single Pt atom on freestanding h-BN monolayer with a 21.8° tilt grain boundary of pentagon-heptagon (5-7) pairs containing N-N bonds | HSE06+rVV10 on r²SCAN+rVV10 geometries (remark: not checked against measurements) | through-sheet diffusion barrier from above, starting at the landing site 2.33 eV | through-sheet diffusion barrier from below, starting at the landing site 2.33 eV
alpha-quartz O$_{2}$Si, germanium replacing silicon complexed with phosphorus replacing silicon, charge 0, spin 1/2, about C1 symmetry, nucleus: Si with 4 O at 1.60 to 1.62 Å, 3.15 Å from the atom with the most spin | r²SCAN on HSE06 geometries (remark: this charge is never the stable one) | site spin magnetisation (Voronoi-cell integration) 0.005 electrons
dissociation of SiH$_{2}$Cl into SiHCl and H in the gas phase | PBE0-D3(BJ)//ωB97X-D3(BJ) (remark: not checked against measurements) | bond dissociation energy at 0 K 2.58 eV
an adlayer of CH2CHCHCH2 on Ir(111), 1.03 nm² cell | rev-vdW-DF2 | mean energy of adsorption per adsorbed species at 1.0 nm⁻² (more negative = stronger binding, zero = unbound) -2.43 eV | mean energy of adsorption per adsorbed species at 1.9 nm⁻² (more negative = stronger binding, zero = unbound) -2.34 eV | mean energy of adsorption per adsorbed species at 2.9 nm⁻² (more negative = stronger binding, zero = unbound) -2.29 eV | mean energy of adsorption per adsorbed species at 3.9 nm⁻² (more negative = stronger binding, zero = unbound) -1.97 eV
HCHO/CoSi(100) with mixed Co/Si termination | detailed balance with unit sticking on rev-vdW-DF2 (remark: this method missed its lab check on binding energies) | log10 k$_{des}$ (s⁻¹) at 200 °C 2.1 | log10 k$_{des}$ (s⁻¹) at 300 °C 4.7 | log10 k$_{des}$ (s⁻¹) at 400 °C 6.4
InGaZnO$_{4}$ (amorphous, quench rate = 270 K/ps), In atom (neighbours O at 2.12, 2.15, 2.18, 2.21, 2.28 and 2.28 Å; nearest metal Zn at 3.05 Å; 5.17 Å from the defect) at an O vacancy (charge +1; the missing O was bonded to 2 In and 1 Ga; nearest metals In at 1.1 Å, In at 2.4 Å, Ga at 2.9 Å, Ga at 3.3 Å and Zn at 3.7 Å) | DFT-r2SCAN (remark: a learned potential made the glass; the structure isn't a minimum in HSE06; this form is never the stable one in HSE06) | s-orbital spin population in the atom's PAW sphere 0.001 electrons | p-orbital spin population in the atom's PAW sphere 0.001 electrons | on-site d spin population (PAW sphere) 0.000 electrons
a free-standing (111) film of 8 cation layers cut from polar orthorhombic (Pca21) ZrO2, polar axis c, in-plane lattice relaxed, with areas as cut, bare | LDA on r²SCAN+rVV10 geometries (remark: not checked against measurements; includes the effect of the field from its faces' net charge) | slab energy in excess of the bulk crystal divided by the total area of both surfaces 1.569 J/m^2 | relative energy with the bulk monoclinic (P21/c) phase set to zero 320.2 meV per cation
gas-phase dissociative ionization e⁻ + HfPh(OMe)3 → HfPh(OMe)2⁺ (rearranged) + OCH3 + 2 e⁻ | PBE0-D3(BJ)//ωB97X-D3(BJ) (remark: not checked against measurements) | thermochemical threshold at 0 K 10.76 eV
reaction Rh(acac)(CO)2(g) + 5 O2(g) → Rh(s) + 7 CO2(g) + 7/2 H2(g), acac: acetylacetonate | optB88-vdW//rev-vdW-DF2 (remark: this method missed its lab check, putting depositions too far uphill) | electronic energy of reaction -20.10 eV | ΔG$_{rxn}$ (200 °C, each gas at 1 bar) -22.98 eV | ΔG$_{rxn}$ (300 °C, each gas at 1 bar) -23.47 eV | ΔG$_{rxn}$ (400 °C, each gas at 1 bar) -23.97 eV
gas-phase dissociation SiF3(NHMe)⁻ → SiF2(NHMe)⁻ + F | ωB97M-V//ωB97X-D3(BJ) (remark: not checked against measurements; the ion is at best metastable; a dipole-bound anion wouldn't show in this basis) | ΔE of dissociation at 0 K 4.36 eV
safflorite (As$_{2}$Co) [Pnnm], r²SCAN geometry, c < a < b setting | DFT-HSE06 | Sharvin conductance per unit area through the (111) plane 0.409 ×10¹⁵ S/m²
the reaction Pt(CH3)2(cod)* → Pt(CH3)2* + cod* on Si-terminated PtSi(011) (axes b < a < c), cod: 1,5-cyclooctadiene | harmonic transition-state theory on optB88-vdW//rev-vdW-DF2 (remark: the same calculation in rev-vdW-DF2 missed its lab check on barriers; a pose with a barely broken bond is lower; it probably has a faster way to split; DFT didn't follow the whole path; the saddle is mainly another motion than the bond's breaking) | log10(k$_{rev}$/s⁻¹) at 300 °C, per site at unit coverages -4.3